Calculated properties

CsInW2O8 (P-3m1) was studied in PET-OMat-S (machine-learned potential) (remark: without LO-TO splitting), where its highest-frequency Γ mode without LO–TO splitting equals 954 cm⁻¹.
CaGa2Te4 (Cccm) was studied in PET-OMat-S (machine-learned potential), where its ΔHf equals -0.69 eV per atom.
inverse spinel Mg2SnO4 (Imma) was studied in r2SCAN+D3(BJ), where its computed lowest direct band-gap energy E_dir equals 3.470 eV.
Within r2SCAN, LiO (P42/mmc) (remark: doubtful) is found to have an unscreened plasma energy in the basal plane of 1.175 eV.
Within r2SCAN+D3(BJ)-ATM, Rb2Ag2TiSe4 (C222) is found to have a hole conductivity effective mass (directional harmonic mean) of 0.729 mₑ.
Within GFN1-xTB (tight binding), SnSi7 (P-4m2) (-0.5% isotropic strain within the (001) plane) is found to have an atomic volume of 22.9 Å³/atom.
Within HSEsol, W4TiC5 (Amm2) is found to have a computed electronic band gap of 0.00 eV.
Within r2SCAN+D4, NaCuC2 (P4/mmm) is found to have an electron effective mass m* of 0.33 mₑ.
Within AFQMC, MgGeN2 (R3m) is found to have a cohesive energy Ec of 4.331 eV per atom.
SrCdSn2O6 (R3) was studied in PBEsol (remark: doubtful), where its hole conductivity effective mass (directional harmonic mean) equals 2.156 mₑ.
Within r2SCAN, Sr2YScNi4Zn2 (C222) is found to have a ΔHf of -0.16 eV per atom.
CoAgTe4 (P2/m) was studied in PBEsol, where its atomic volume equals 23.9 Å³/atom.
HfSnPtSe6 (R3) ((0001)-plane biaxial strain: +2.4%, cell clamped out of plane) was studied in r2SCAN+rVV10, where its E_strain equals 11.59 meV atom⁻¹ and its ⟨σ∥⟩ (tension positive) equals 2.972 GPa.
HfZrSn (P4/nmm) was studied in MACE-MPA-0 (machine-learned potential), where its bulk modulus K equals 103 GPa.
Li2H6PtO6 (P-3) (-2.25% isotropic strain within the (0001) plane) was studied in r2SCAN+D3(BJ), where its E_strain equals 3.083 meV atom⁻¹ and its ⟨σ∥⟩ (tension positive) equals -3.177 GPa.
Within PBEsol, BaCaAuAg (Amm2) is found to have a D(E) averaged from about 0.2 eV below to about 0.2 eV above EF of 0.630 states/eV per atom, a ⟨vF⟩ of 4.630 10⁵ m/s, a G_VRH of 15.47 GPa, a modulus of elasticity (Hill average) of 40.55 GPa, a Drude plasma energy ħω_p averaged over directions of 3.894 eV and an orientation-averaged ρλ product of 17.74 10⁻¹⁶ Ω m².
Within HSE06, RhPSe (P213) (remark: without LO-TO splitting) is found to have a highest-frequency Γ mode without LO–TO splitting of 413 cm⁻¹.
CaZrO3 (R-3) was studied in rigid-ion Morse (force field), where its bulk modulus K equals 142 GPa. When CaZrO3 (Pnma) is measured, the bulk modulus is 154 GPa.
YZnAs (P-6m2) was studied in PET-OMat-S (machine-learned potential), where its ΔHf equals -0.74 eV per atom.
Cs2IrClBr5 (I4mm) was studied in AM05, where its magnetic moment equals 0.12 μ_B/atom.
Ba4Pd4Te3Se (Imm2) (+2% isotropic strain within the (010) plane) was studied in PBEsol, where its lowest Γ-point phonon frequency excluding acoustic modes (imaginary reported as negative) equals 50.69 cm⁻¹.
Within r2SCAN, NbVC (P21/m) is found to have a ΔHf of -0.54 eV per atom.
Within PBEsol, Ir2Hg5 (C2/m) is found to have an atomic volume of 21.7 Å³/atom.
Within PBEsol, zinc-blende CdTe (F-43m) is found to have a computed electronic band gap of 0.64 eV. Measurements on it find a band gap of 1.56 eV (0 K).